Calculated properties

DFT-r2SCAN run on (100)-oriented intermetallic Ca2MgNi2 surface (space group No. 71), 6.2-Å-thick slab finished: average nearest-neighbor distance = 2.607 Å, separation of the film's two opposite outermost atomic planes = 4.369 Å, minimum interatomic distance = 2.244 Å